| formula | symmetry | system | functional | remark | result |
|---|---|---|---|---|---|
| CaAuAs(11$\bar{2}$0) surface | P6$_{3}$mc | 4.4 Å thick film | HSE06 | doubtful: it includes the strain energy of another functional's geometry | surface energy 0.83 J/m² |
| NiCuIn$_{4}$(101) surface | P4/mmm | 7.1 Å thick film | HSE06 | - | computed band gap 0.00 eV |
| PdAuSn(110) surface | I4mm | 7.5 Å thick film | r²SCAN | - | surface energy 0.59 J/m² |
| Mg$_{2}$Sc$_{2}$Co(101) surface | I4/mmm | 12.3 Å thick film | r²SCAN | - | net moment 0.10 μB per atom |
| Ba$_{2}$AuO$_{2}$Cl | R$\bar{3}$m | neutral Ba-site vacancy (V$_{Ba}$), calculated in a cell of 42 atoms | mBEEF | - | net spin moment of the cell 2 μB; largest spin moment on one atom 0.251 μB |
| Zr2Pt2Te3Se5 | Pm | - | MS0 | doubtful: it includes the strain energy of another functional's geometry | energy of formation -0.85 eV per atom |
| CoSbP | P21/c | - | HSE06 | - | energy of formation -0.29 eV per atom |
| Cd$_{5}$ZnS$_{4}$Se$_{2}$ | P3m1 | neutral S-site vacancy (V$_{S}$) (site 4 of 4), pure-element reservoirs, 36-atom supercell | vdW-DF3-opt2 | doubtful: it includes the strain energy of another functional's geometry | defect formation energy 2.57 eV |
| FePt$_{4}$Ni$_{4}$(100) surface | I4/mmm | 7.8 Å thick film | PBEsol+DMFT | - | largest lasting moment of a d shell in the paramagnet 2.760 μB; largest instantaneous moment of a d shell 2.933 μB |
| Hf$_{2}$Zr$_{2}$Al$_{3}$ | Cmmm | neutral Hf-site vacancy (V$_{Hf}$), calculated in a cell of 28 atoms | PBEsol | - | density of states within about 0.4 eV of the Fermi level 0.688 states/eV per atom |
| V2RuIrRh8 | C2/m | - | vdW-DF-cx | - | density of states within about 0.4 eV of the Fermi level 0.939 states/eV per atom; energy of mixing from VIrRh4 and VRuRh4 in the Cmmm structure -1.763 meV/atom |
| In$_{5}$Sn$_{3}$ | P4/mmm | - | PET-OMat-S (machine-learned potential) | doubtful: it relaxed to a cell whose proportions differ from the given one's by over 8% | elastic constant C11 51.46 GPa; elastic constant C12 33.77 GPa; elastic constant C13 35.77 GPa; elastic constant C33 43.16 GPa; elastic constant C44 7.13 GPa |
| LaIrZn | Pnma | (001) surface, 12.3 Å film | PBEsol | - | surface energy 1.31 J/m² |
| ZrTaO$_{4}$(001) surface | P2$_{1}$/c | 10.5 Å thick film | HSE06 | doubtful: it includes the strain energy of another functional's geometry | surface energy 0.88 J/m² |
| Sc4TaPN4 | Immm | - | vdW-DF2 | - | energy of formation -1.58 eV per atom |
| Fe2PtPd | P2/m | - | HSE06 | - | largest spin moment on one atom 3.592 μB |
| In$_{2}$Ti$_{2}$O$_{7}$(110) surface | C2/m | 5.2 Å thick film | PBEsol+DMFT | - | largest lasting moment of a d shell in the paramagnet 0.000 μB; largest instantaneous moment of a d shell 1.195 μB |
| SnGeSi$_{10}$ | Pmm2 | - | PBEsol | - | computed gap between filled and empty levels 0.145 eV |
| C$_{2}$NH$_{8}$Br | P2$_{1}$/m | Ge at the N position (Ge$_{N}$), 1 out of 4 | rVV10 | - | net spin moment of the cell 1 μB; largest spin moment on one atom 0.198 μB |
| GeSi3 | Pmmn | (001) surface, 10.9 Å film, hydrogen-capped | HSE06 | - | electron affinity 3.51 eV |
| Ca$_{2}$Pt$_{3}$Cu | R$\bar{3}$m | neutral Cu-site vacancy (V$_{Cu}$), pure-element reservoirs, 24-atom supercell | HSE06 | doubtful: it includes the strain energy of another functional's geometry | defect formation energy 1.32 eV |
| PtV$_{2}$Te$_{6}$ | - | neutral Te-site vacancy (v$_{Te}$) (next to 1 Pt and 2 V) in a sheet, calculated in a cell of 27 atoms | PBEsol | - | work function 4.75 eV |
| CaMg$_{4}$Pd$_{2}$ | P4$_{2}$/mnm | Cd at the Mg position (Cd$_{Mg}$), 1 out of 16 | SG4 | - | density of states within about 0.4 eV of the Fermi level 0.427 states/eV per atom |
| CuSbTe | P2$_{1}$3 | Se at the Te position (Se$_{Te}$), 1 out of 8 | r²SCAN | - | substitution energy -0.24 eV |